DFT results

LaCuHf2N4 (#63), oxygen dopant on a nitrogen site, 4c site at fractional coordinates (0, 0.44, 0.25), chemical potentials from the compound's predicted decomposition products by r2SCAN with HSE06 band edges (remark: further charges may be stable) -> formation energy at the VBM for charge state +1 0.38 eV, formation energy at the VBM for charge state 0 1.38 eV
AgAuCl4 (silver tetrachloroaurate) (#15), manganese dopant on a silver site, in equilibrium with the host's decomposition products by r2SCAN+rVV10 with HSE06 band edges -> formation energy at the VBM for charge state +1 -0.35 eV, formation energy at the VBM for charge state 0 1.21 eV
cubic hafnium(IV) nitride (#220), tantalum dopant on a hafnium site, in equilibrium with the host's decomposition products by r2SCAN with HSE06 band edges (remark: further charges may be stable) -> formation energy at the VBM for charge state +1 -0.44 eV, formation energy at the VBM for charge state 0 1.51 eV
normal spinel magnesium orthotitanate, interstitial oxygen, defect formation energy minimized over growth conditions by r2SCAN with HSE06 band edges -> formation energy at the VBM for charge state +2 0.92 eV
sillenite-type Bi12GeO20, antimony dopant on a germanium site, defect formation energy minimized over growth conditions by r2SCAN with HSE06 band edges -> formation energy at the VBM for charge state +1 -1.71 eV
AlVO4 (aluminum orthovanadate) (#12), silicon dopant on a vanadium site, defect formation energy minimized over growth conditions by r2SCAN with HSE06 band edges (remark: further charges may be stable) -> formation energy at the VBM for charge state 0 2.81 eV, formation energy at the VBM for charge state -1 4.36 eV
KBiS2 (potassium bismuth sulfide) (#166), interstitial bismuth, defect formation energy minimized over growth conditions by r2SCAN+rVV10 with HSE06 band edges (remark: further charges may be stable) -> formation energy at the VBM for charge state +5 -0.72 eV, formation energy at the VBM for charge state +4 -0.77 eV, formation energy at the VBM for charge state +3 -1.11 eV, formation energy at the VBM for charge state +1 1.02 eV
Tl2GeSe3 (#2), manganese dopant on a germanium site, defect formation energy minimized over growth conditions by r2SCAN+rVV10 with HSE06 band edges -> formation energy at the VBM for charge state +3 1.36 eV, formation energy at the VBM for charge state +1 0.94 eV, formation energy at the VBM for charge state 0 1.12 eV